Calculated properties

Crystal  Space group  System  Method  Remark  Result
wurtzite GaN  -  lithium–lithium complex (Li_i–Li_Ga), charge +1, spin 1, about Cs symmetry, nucleus: N with 3 Ga at 1.94 to 1.98 Å and 1 Li at 1.96 Å, with the most spin, mean of 2 alike  hybrid DFT (HSE06)  -  ¹⁴N Fermi contact hyperfine constant 12.6 MHz; axial part b of the ¹⁴N hyperfine interaction (A∥ = a_iso + 2b) 18.0 MHz; ¹⁴N quadrupole coupling constant e²qQ/h 4.34 MHz; asymmetry parameter of the electric-field-gradient (EFG) tensor 0.05; integrated spin magnetization in the atom's Voronoi volume 0.764 electrons; Ns↑ − Ns↓ in the atom's PAW sphere 0.019 electrons
4H-SiC  P63mc  Si on C's site next to interstitial F, 4H polytype, charge 0, spin 1/2, on the hexagonal site of C, about Cs symmetry, nucleus: Si with 3 C at 1.84 to 1.91 Å, 1 F at 2.07 Å and 1 Si at 2.22 Å, 2.22 Å from the atom with the most spin  PBEsol on HSE06 geometries  this charge is never the stable one  integrated spin magnetization in the atom's Voronoi volume 0.065 electrons
In3AlAs4  P-43m  Rh on Al's site, an ordered alloy  DD-RSH-CAM  a charge may not be stable  maximum stable charge state, q_max 2 e
amorphous SiO2 with 4.1 OH/nm²  -  band of the scissor of CH2 bonded to C and Si (one mode per cell) at the reacting site after the step O-H* + O-Si(nPr)Cl2* → (O)2Si(nPr)Cl* + HCl (earlier: Si(nPr)Cl3 binds at O-H and loses Cl as HCl), 1.5 nm² supercell  rev-vdW-DF2  not checked against measurements; one small patch, and a learned potential made the glass; the product may have lower forms  out-of-plane IR intensity per cell 3.9 km/mol
amorphous InGaZnO_x (In/Ga/Zn molar ratio 2/1/2)  -  Zn atom (bonded to 5 O; to 4 O without the defect; 3.91 Å from the defect) at interstitial H (charge +1; as a hydroxyl; nearest metals Zn at 2.3 Å, Ga at 2.5 Å, Zn at 2.5 Å, In at 2.7 Å and Ga at 2.9 Å)  DFT (r2SCAN)  such values missed their lab check; a learned potential made the glass; the sign means little, as η is near 1  electric quadrupole interaction constant C_Q(⁶⁷Zn) 13.8 MHz; EFG tensor asymmetry 0.93
rutile TiO2  -  cobalt-on-titanium substitution (CoTi), charge -2, spin 3/2, about D2h symmetry, nucleus: O with 2 Ti at 1.86 to 1.87 Å and 1 Co at 2.08 Å, 2.08 Å from the atom with the most spin, mean of 4 alike  hybrid DFT (HSE06)  -  l = 1 component of the spin population in the atom's PAW sphere 0.025 electrons
the reaction Al(C2H5)(dmap)* → Al(dmap)* + C2H5* on Al-terminated NiAl(100)  -  dmap: 1-dimethylamino-2-propoxide  rev-vdW-DF2  this method missed its lab check; the barrier may be far too high, as the path may not begin at the reactant's lowest pose; no saddle, as the path falls straight to the products  ΔE_max of the proposed path vs. adsorbed reactant 0.25 eV
zinc blende SiGe  F-43m  hydrogen–carbon complex (H_i–C_Si), an ordered alloy, charge 0, C3v symmetry, local vibrational mode: the 2nd highest of 4, a bend or wag of H across its bond to C, 2-fold degenerate  PBEsol at r²SCAN's lattice  -  vibrational wavenumber in the harmonic approximation using a cell with 64 sites and a single k point 889 cm⁻¹
2H-WSe2  -  hydrogen–vacancy complex (H_i–V_W), 2H polytype, at the measured lattice, charge -2, Cs but nearly C2v symmetry, local vibrational mode: the 2nd highest of 3, an asymmetric W-H-W stretch  DFT (r2SCAN)  -  fraction of the mode's kinetic energy localized on the defect's H atom 1; polar angle θ of the displacement relative to c (defect H) 90 degrees
the reaction Ir(EtCp)* + O* → Ir(cyclo[C(CH2CH2)CHCHCHCH])* + OH* on Ir(100)  -  -  rev-vdW-DF2  this method missed its lab check  barrier height from the separately adsorbed reactants 1.11 eV
atomic P adsorbed on the Al/Cu-terminated (001) surface of η2-CuAl (axis setting b < c < a)  -  1.23 nm² surface supercell  rev-vdW-DF2  the surface itself rearranges; lies above a mixture of thinner and denser layers in rev-vdW-DF2; may be far too high, as forms that rebuild the surface were set aside  work function for an areal density of 12.2 adsorbates per nm² 5.17 eV; average Bader charge per adsorbate at a coverage of 12.2 nm⁻² -0.76 e
Mo1 N1  Pnma  interstitial carbon atom (C_i), most stable site, C taken from diamond  PBEsol on rescaled r²SCAN geometries  not checked against measurements; the defect's cell may have distorted, which slightly raises its energy  solution energy without ZPE correction 3.52 eV
gaseous 1-methylcyclopentadiene (MeCpH)  -  C atom (bonded to H and 2 C; C-C 1.35 to 1.50 Å), isolated molecule  CCSD(T) with a fixed core hole on r²SCAN+rVV10 geometries  -  C 1s core-level shift with respect to C bound to 4 H atoms in gaseous CH4 -0.96 eV
amorphous InGaZnO_x (In/Ga/Zn molar ratio 2/1/1)  -  O atom (neighbours Zn at 2.01 Å (which has 4 O), In at 2.16 Å (5 O), In at 2.23 Å (5 O), In at 2.31 Å (6 O); 2.75 Å from the defect) at an O vacancy with one H 2.3 Å away (charge 0; as H on metal; the missing O was bonded to 4 In; the metals nearest to the vacant site are In at 1.9 Å, In at 2.3 Å, In at 2.6 Å, In at 2.8 Å and In at 3.5 Å)  DFT (r2SCAN)  a learned potential made the glass; this form is never the stable one in HSE06  Ns↑ − Ns↓ in the atom's PAW sphere 0.004 electrons; p contribution to the atom's net spin in its projector augmented-wave (PAW) sphere 0.027 electrons
periclase (MgO)  -  sulfur-on-oxygen substitution (SO), charge +3, spin 1/2, about C1 symmetry, nucleus: O with 1 S at 1.69 Å and 4 Mg at 2.08 to 2.30 Å, 1.69 Å from the atom with the most spin  r²SCAN on HSE06 geometries  this charge is never the stable one; in a test radical the isotropic part was over 25% off the all-electron value  Fermi contact hyperfine coupling a_iso of ¹⁷O -0.19 MHz; electron–nuclear dipolar coupling constant T for ¹⁷O (A∥ = A_iso + 2T) -4.69 MHz
monoclinic HfO2  P21/c  C on O's site next to La on Hf's site, in its lowest form at each charge  hybrid DFT (HSE06)  the supercell may bias an open shell's anisotropy; its two charges lie on unlike sites or axes; it may have changed its form; not checked against measurements  thermodynamic transition level ε(-1/-2) relative to the valence band maximum under -2% biaxial strain in the (001) plane 4.014 eV
amorphous InGaZnO_x (In/Ga/Zn molar ratio 3/2/1)  -  O atom (bonded to 2 In and 2 Ga; 3.11 Å from the defect) at an O vacancy holding one H (charge -1; as H on metal; the missing O was bonded to 1 In, 1 Ga and 1 Zn; nearest metals In at 1.7 Å, Ga at 1.8 Å, Ga at 2.7 Å, Ga at 3.1 Å and In at 3.7 Å)  HSE06 on r²SCAN geometries  such values missed their lab check; a learned potential made the glass; metals trap two of the electrons, and in HSE06 such forms are almost never as stable as charge +1; includes a lasting rearrangement of the glass  ¹⁷O NMR quadrupolar coupling parameter C_Q -2.29 MHz
N-substituted o-Hf0.5Zr0.5O2 (Pca2₁, polar) with N on 3.12% of anion sites and compensating vacancies on 1.56% of O sites  -  in-plane lattice fixed to the polar phase's (111) plane at +2% biaxial strain, most stable orientation of this phase, one Hf16Zr16O61N2 special quasirandom structure  DFT (r2SCAN)  not checked against measurements  relative energy with respect to the ferroelectric Pca2_1 film 0.0 meV per formula unit
RhCl(PF3)2 adsorbed on Rh(211) precovered with 11.2 B per nm²  -  1.78 nm² cell  rev-vdW-DF2  this method missed its lab check on clean surfaces; the surface itself rearranges; a bond is so stretched that an adsorbate may be little more than its pieces; it may split as it lands; an adsorbed state may be short-lived; the clean surface was searched harder than the layer  coverage-induced change in adsorption energy from the clean surface (positive if weaker) 0.16 eV
o-ZrO2 (Pca2_1) anion-codoped with N (1.56% of the anion sites) and Cl (1.56% of the anion sites)  -  cell and ions relaxed to zero stress, Zr32O62NCl cell, single-domain state, 1 along the long axis, 3 along P measured from the fluorite phase  r²SCAN+rVV10  -  frozen-ion piezoelectric stress coefficient e33 0.64 C/m²; e33, ionic part -2.27 C/m²; clamped-ion C33 415 GPa
gas-phase ligand exchange Co(acac)2 + AlH(CH3)2 → CoH(acac) + Al(acac)(CH3)2  -  acac: acetylacetonate  ωB97M-V//ωB97X-D3(BJ)  not checked against measurements  H(TS) − H(separated reactants) at 298 K, quartet path, step 1 of 2 -85.7 kJ mol⁻¹
c-In2O3  -  lanthanum-on-indium substitution (LaIn), C2 site of the In sublattice, net charge +2, ignoring scattering by free electrons and holes  HSE06 (partly with r²SCAN force constants) + T-matrix and Boltzmann transport  the same calculation in r2SCAN missed its lab check on dopants that give free carriers; the defect's scattering is probably a little low  phononic thermal conductivity at room temperature with 1 × 10¹⁷ defects per cubic centimeter 12.7 W/m-K; κL at room temperature with 1 × 10¹⁸ defects/cm³ 12.7 W/m-K; phonon thermal conductivity at room temperature and a defect density of 1 × 10¹⁹ cm⁻³ 11.9 W/m-K; lattice thermal conductivity κL (300 K, 1e20 defects/cm³) 8.47 W/m-K
Si dangling bond (backed by three O) with P in place of the Si near the interface of SiO2 on Si(001) (model 2)  -  2.6 Å from interface 1 on the amorphous SiO2 side  DFT (r2SCAN)  one site in one model; not checked against measurements  passivation reaction energy (negative if exothermic) exchanging atoms with black P and Si (Fermi level at mid-gap of Si) 0.66 eV
Ga2O3 with an amorphous structure  -  O atom (neighbours Ga at 1.83 Å (which has 4 O), Ga at 1.94 Å (5 O), Ga at 2.09 Å (5 O); 1.63 Å from the defect) at an O vacancy (charge +2; the missing O was bonded to 3 Ga; nearest metals Ga at 1.9 Å, Ga at 1.9 Å, Ga at 2.0 Å, Ga at 3.1 Å and Ga at 3.2 Å), broadening of 1 eV, energy axis shifted so the ZnO peak matches experiment  r²SCAN with half a core hole  such values missed their lab check; a learned potential made the glass  O K-edge absorption onset at a cross section of 0.25 Mb 533.01 eV; centroid energy of the O K-edge absorption spectrum between 528 and 548 eV 539.00 eV; X-ray absorption peak energy Ep (O K edge, 1st of 2 peaks) 534.9 eV; O K-edge photoabsorption peak location (no. 2 of 2) 543.8 eV